* lithium copper sulfide (Li₂Cu₅S₅) in P3m1: PBEsol calculated density 4.47 g/cm3, density of states at the Fermi level 0.67 per eV per atom
* MgSiO₃ ilmenite: DD-r2SCANH difference between the lowest direct and fundamental band gaps (E_dir − Eg) in DD-r2SCANH 0.10 eV